Computed values

Crystal  Symmetry  Method  Theoretical band gap [eV]
Pd$_{5}$Hf  Cmmm  DFT (LDA)  0.00
In2GaAlO6  P-6m2  DFT (r2SCAN)  2.46